| compound | case | method | remark | result |
|---|---|---|---|---|
| 4H-SiC | Mo interstitial defect, net spin moment: 2 μB for charge +2, 1 μB for charge +1 | DD-r2SCAN | the spin is unsure; such values missed their lab check | emission width at 0 K (electron capture at charge +2) 0.38 eV; emission width at 0 K (hole capture at charge +1) 0.37 eV |
| monoclinic HfO2 | Te-on-O substitution, O sublattice position coordinated by 4 Hf atoms, mean separation 2.20 Å, total spin magnetization 1 μB (charge state +5), 0 μB (charge state +4), metastable state of the +4 defect | DD-r2SCAN | it has rearranged away from the named sites; one charge is never the lowest (negative U); an unsure charge correction; such values missed their lab check | emission width at 0 K (electron capture at charge +5) 0.47 eV |